Formula	Symmetry	Theory	Density of electronic states at εF [per eV per atom]
orthorhombic Y5In2O	Pnma	r2SCAN	0.51
monoclinic Pd4Pt3	C2/m	r2SCAN	1.32
monoclinic BaSrNi	C2/m	r2SCAN+rVV10	0.64
orthorhombic ScZrAu	Cmcm	r2SCAN	0.83
monoclinic Hf3Pd4Sb4	Pm	r2SCAN	0.14
SrPtGaAl2	I4mm	r2SCAN	0.36
beta-USi2	P6/mmm	r2SCAN	0.69
Mg3Au4Ga	P4/mmm	r2SCAN	0.25